Computed values

According to r²SCAN, the chlorine-on-oxygen substitutional defect in InGaZnO4 (amorphous, low density, 5.24 g/cm³) (at an O site originally bonded to Zn at 1.99 Å, Zn at 2.00 Å, In at 2.05 Å, In at 2.16 Å) (remark: a learned potential made the glass; not checked against measurements; one site in one model; includes a lasting rearrangement of the glass) has a reaction energy E_r for occupying the vacant O site from ½Cl2 (charge state going from 0 to +1, electron chemical potential at the CBM, negative if downhill) of -2.43 eV and a reaction energy E_r for occupying the vacant O site from ½Cl2 (charge state going from +2 to +1, electron chemical potential at the CBM, negative if downhill) of -2.27 eV.